crystal, space group, system, functional, remark, maximum zone-center phonon frequency (no LO-TO splitting) [cm⁻¹]
ZnNi2Sb, Fm-3m, keeping the MgNi2Sb lattice, SevenNet-0 (machine-learned potential), without LO-TO splitting, 131
Al3PSb2, P3m1, -, r²SCAN, without LO-TO splitting, 433
P2Te5, C2/m, on the lattice of As2Te5, LDA, without LO-TO splitting, 258
GaAl2B2P5, R3m, -, r²SCAN, without LO-TO splitting, 760
Hg3Te2F2, I2_13, -, GGA-PBEsol, without LO-TO splitting, 183
C49 ZrSi2, -, "biaxial ε∥ = -3%, (001) plane", r²SCAN, without LO-TO splitting, 460
InBAl3N5, R3m, -, r²SCAN, without LO-TO splitting, 1121
CrB-type NiB, -, +1.5% shear deformation between [010] and [100], GGA-PBEsol, without LO-TO splitting, 789
In4N3Sb, Pmm2, -, r²SCAN, without LO-TO splitting, 551
CsCl-type LiPd, -, -, GGA-PBEsol, without LO-TO splitting, 394
Li3PTe4, I-42m, -, r²SCAN, without LO-TO splitting, 362
KAlTe2, I-42d, -, r²SCAN, without LO-TO splitting, 332
Ba2Sr2AsSbI2, P2/m, -, MACE-MPA-0 (machine-learned potential), without LO-TO splitting, 134
PtIn2, Fm-3m, +1.5% [110] uniaxial strain, GGA-PBEsol, without LO-TO splitting, 141
Fr2CuBr5, P4/mmm, -, HSE, doubtful: it relaxed to a cell whose proportions differ from the given one's by over 8%; without LO-TO splitting, 282
Ca2HfZrSb4, P2/m, -, r²SCAN, without LO-TO splitting, 201